According to DFT-r2SCAN, Heusler AlHfNi2 has a partial DOS of Ni 3d states at EF per eV and Ni atom of 0.70, a partial DOS of Hf 5d states at EF per eV and Hf atom of 0.72 and a partial DOS of Al 3p states at EF per eV and Al atom of 0.36. According to DFT-r2SCAN, SnIn7Mg4 (P-1) has a partial DOS of In 5s states at EF per eV and In atom of 0.13, a partial DOS of In 5p states at EF per eV and In atom of 0.34, a partial DOS of Sn 5s states at EF per eV and Sn atom of 0.11 and a partial DOS of Sn 5p states at EF per eV and Sn atom of 0.39.